[r²SCAN] TaVMo8Si6 [C2], neutral Si vacancy (next to 8 Mo, 1 Ta and 1 V), 32-atom cell, from the pure elements: formation energy = 3.3 eV
[HSEsol] orthorhombic Ir1 Y1 Zn1 (100) [Cmcm, no. 63], slab thickness = 8.3 Å: density of states within about 0.2 eV of the Fermi level = 0.289 states/eV per atom
[OFR2] TaSn2S4Se2 [C2/m]: density of states within about 0.2 eV of the Fermi level = 0.214 states/eV per atom
[SevenNet-l3i5 (machine-learned potential)] Rb4IrO4 [C2/m], neutral Rb vacancy (6-fold site), 36-atom cell, from the pure elements: formation energy = 1.9 eV
[GGA-PBEsol] tetragonal Ga2 In2 Mg1 [P4/mbm, no. 127]: volume = 22 Å³/atom
[optB86b-vdW] tetragonal ordered MgS₀.₂Te₀.₈ (100) [I-4m2, no. 119], slab thickness = 9.0 Å (remark: doubtful: the cells may differ in a second way, such as a distortion that only some of them made, so their differences needn't come from the stated change): ionization energy = 5.8 eV
[MACE-MPA-0 (machine-learned potential)] triclinic Pb7 S3 Se3 Te1 [P1, no. 1], bismuth atom occupying a lead lattice site (Bi_{Pb}) (site 2 of 7), 1/14 substitution: substitution energy = 0.6 eV
[HSE06+D3] BiInSb2Se6 [Cm]: mean spacing of the layers = 9.697 Å
[GGA-PBEsol] orthorhombic Co6 Hf2 Si6 Zr1 [Fmmm, no. 69]: density of states within about 0.4 eV of the Fermi level = 0.561 states/eV per atom
[r²SCAN] Pt2PdGe [Fmmm], Fe substituting for Pt (13-fold site), 1 in 16: density of states within about 0.4 eV of the Fermi level = 0.356 states/eV per atom, spin polarisation near the Fermi level = -16.52 %, net spin moment of the cell = 3 μB, largest spin moment on one atom = 3.127 μB
[r²SCAN+D3(BJ)+SOC] tetragonal Bi1 Ti3 (100) [I4/mcm, no. 140], slab thickness = 10.7 Å: density of states within about 0.2 eV of the Fermi level = 1.244 states/eV per atom
[HISS] As2S2Se, Zn substituting for As (site 2 of 2) in a sheet, 1 in 8: computed widest gap near the Fermi level = 2.068 eV, computed gap between filled and empty levels = 1.047 eV, net spin moment of the cell = 1 μB, largest spin moment on one atom = 0.239 μB
[WC] rhombohedral Mg2 S3 Te2 Zn3 [R3m, no. 160]: hole mass (harmonic mean over directions) = 0.303 m_e
[r²SCAN] SiC (silicon carbide), phosphorus atom occupying a silicon lattice site (P_{Si}) in a sheet, dopant: P, 2.78%: ionization energy = 3.2 eV
[HSE06] BaSiSe3 [C2/m], (001) surface, 16.0 Å film: computed band gap = 3.2 eV
[r²SCAN+SOC] hexagonal Al5 Pd1 Y3 (10-10) [P-62m, no. 189], slab thickness = 6.0 Å: density of states within about 0.2 eV of the Fermi level = 0.976 states/eV per atom
[GGA-PBEsol] ZnCdO4 [P21/c] (remark: doubtful): mean electron effective mass = 1.32 m_e
[r²SCAN] FeF3 [I41/amd], Pb substituting for Fe, 1 in 8: lattice constant a = 7.438 Å, lattice constant c = 10.57 Å
[r²SCAN] triclinic C3 Ge1 Si1 Sn1 [P1, no. 1] (remark: doubtful: the gap is so narrow that the bands may be inverted): mean electron effective mass = 0.30 m_e
[GGA-PBEsol] orthorhombic Pd3 S1 [Cmcm, no. 63], phosphorus atom occupying a sulfur lattice site (P_{S}), 1/8 substitution: substitution energy = -0.5 eV
[HISS] Ru5Pt4 [I4/mmm], (100) surface, 8.1 Å film: computed band gap = 0.0 eV
[PBEsol+DMFT] beta-MgMoO4 [C2/m], Ru substituting for Mg (site 1 of 2), 1 in 4: largest lasting moment of a d shell in the paramagnet = 0.000 μB, largest instantaneous moment of a d shell = 1.555 μB
[HSE06] YCuP [I41md], (110) surface, 5.5 Å film: ionization energy = 3.5 eV
[LDA] TiPt3S3Se5 [Cm], Te substituting for Se (site 5 of 5), 1 in 10 (remark: doubtful: it includes the strain energy of another functional's geometry): substitution energy = 0.3 eV